First-principles data

With r2SCAN-L, we obtain for a neutral C vacancy (next to 2 Nb and 4 Ta) in HfTa4Nb2C7 (C2/m) (28-atom cell) a density of states within about 0.4 eV of the Fermi energy of 0.340 states/eV per atom.
With r²SCAN, we obtain for As incorporated on the Si sublattice (As_Si) in Co3Al3Si (#166) (1 in 4) a density of states within about 0.4 eV of the Fermi energy of 0.383 states/eV per atom, a spin polarisation of the electronic states near the Fermi level of 13.36 % and a maximum spin magnetic moment on a single atom of 0.553 μ_B.
With HSE06+D3(BJ), we obtain for a neutral Mo-on-W antisite (Mo_W) (site 2 of 2) in TaW2MoS8 (#8) (24-atom cell) a density of states within about 0.4 eV of the Fermi energy of 0.180 states/eV per atom.
With HSE06, we obtain for Hf2ZrO (#52) a density of states within about 0.4 eV of the Fermi energy of 0.324 states/eV per atom.
Calculations on a neutral Pt vacancy defect (Va_Pt) (next to 8 Pt and 4 V) in VPt6Pd (#123) (32-atom cell) with r²SCAN yield a density of states within about 0.4 eV of the Fermi energy of 0.948 states/eV per atom.
Calculations on Rh7In3 (#2) with SG4 yield a density of states within about 0.4 eV of the Fermi energy of 1.139 states/eV per atom.
Calculations on Ti4Co3Pd (#166) with TM yield a density of states within about 0.4 eV of the Fermi energy of 1.026 states/eV per atom, a spin polarisation of the electronic states near the Fermi level of 18.50 % and a maximum spin magnetic moment on a single atom of 1.184 μ_B.
With r²SCAN, we obtain for TiCoGe (#157) a density of states within about 0.4 eV of the Fermi energy of 0.647 states/eV per atom, a spin polarisation of the electronic states near the Fermi level of -1.68 % and a maximum spin magnetic moment on a single atom of 0.805 μ_B.
Calculations on W substituting for Hf (site 3 of 3) in Hf3Ti3C2N4 (P3m1) (1 in 12) with MS0 yield a density of states within about 0.4 eV of the Fermi energy of 0.307 states/eV per atom.
Calculations on Si incorporated on the Al sublattice (Si_Al) in La3TiAlS7 (#173) (1 in 4) with WC yield a density of states within about 0.4 eV of the Fermi energy of 0.316 states/eV per atom, a spin polarisation of the electronic states near the Fermi level of 20.71 %, a total spin magnetic moment of the cell of 6.455 μ_B and a maximum spin magnetic moment on a single atom of 1.398 μ_B.
With GGA-PBEsol, we obtain for a neutral S vacancy defect (Va_S) (site 1 of 3) in La3VAlS7 (#173) (24-atom cell) (remark: not the ground state; doubtful: the moment doesn't fit the electron count, so bands are partly filled on this k-mesh) a density of states within about 0.4 eV of the Fermi energy of 0.234 states/eV per atom, a spin polarisation of the electronic states near the Fermi level of -47.74 %, a total spin magnetic moment of the cell of 4.334 μ_B and a maximum spin magnetic moment on a single atom of 1.609 μ_B.
Calculations on Ni substituting for Pt (4-fold site) in Ba2Pt3CuGe4 (C222) (1 in 9) with AM05 yield a density of states within about 0.4 eV of the Fermi energy of 0.526 states/eV per atom.
Calculations on a neutral As-on-Pd antisite (site 2 of 3) in La2Pd4As3P (P-4m2) (40-atom cell) with GGA-PBEsol yield a density of states within about 0.4 eV of the Fermi energy of 0.359 states/eV per atom.
With HSE06, we obtain for a neutral Ba vacancy defect (Vac_Ba) (next to 4 Au and 8 Zn) in Ba2AuZn3 (#69) (36-atom cell) a density of states within about 0.4 eV of the Fermi energy of 0.590 states/eV per atom.
With r2SCAN+SOC, we obtain for a neutral Sn-on-In antisite (Sn_In) (10-fold site) in Ba2Sr3In5Sn (#187) (33-atom cell) a density of states within about 0.4 eV of the Fermi energy of 0.361 states/eV per atom.
With MS0, we obtain for SbTe5 (#10) a density of states within about 0.4 eV of the Fermi energy of 0.425 states/eV per atom.